Simulation summary

InAlBi2 (space group Amm2) was studied in PW91, where its S-wave velocity of the polycrystalline material equals 1.639 km/s and its ΘD (elastic) equals 176.8 K. Al3As2BP2 (space group P3m1) was studied in r²SCAN+D3(BJ), where its S-wave velocity of the polycrystalline material equals 4.039 km/s and its ΘD (elastic) equals 498.4 K. Within GGA-PBEsol, C8GeSi7 (space group P3m1) is found to have a S-wave velocity of the polycrystalline material of 7.082 km/s and a ΘD (elastic) of 1059 K. In experiments on GaP (F-43m), the transverse speed of sound is 3.75 km/s. In experiments on GaP (zincblende, F-43m), the Debye temperature is 445 K. Within GFN1-xTB (tight binding), GaP (space group R-3m) is found to have a S-wave velocity of the polycrystalline material of 3.073 km/s and a ΘD (elastic) of 354.9 K. Mg6SeTe5 (space group Cm) was studied in GGA-PBEsol, where its S-wave velocity of the polycrystalline material equals 1.809 km/s and its ΘD (elastic) equals 190.8 K. Within GGA-PBEsol, C3Si2Sn (space group P6_3mc) is found to have a S-wave velocity of the polycrystalline material of 5.270 km/s and a ΘD (elastic) of 754.6 K. In experiments on GaAs (F-43m), the transverse speed of sound is 3.35 km/s (single crystal, 300 K, piezoelectrically active shear mode) and the Debye temperature is 344 K (zincblende, 300 K). Within GFN1-xTB (tight binding), gallium arsenide (GaAs) is found to have a S-wave velocity of the polycrystalline material of 2.443 km/s and a ΘD (elastic) of 280.5 K. In experiments on AlN (P63mc), the transverse speed of sound is 6280 m/s (ceramic). In experiments on AlN (hexagonal, P63mc), the Debye temperature is 950 K (from elastic constants, from polycrystalline elastic constants). layered hexagonal aluminum nitride (space group P6_3/mmc) was studied in GGA-PBE, where its S-wave velocity of the polycrystalline material equals 6.017 km/s and its ΘD (elastic) equals 924.8 K.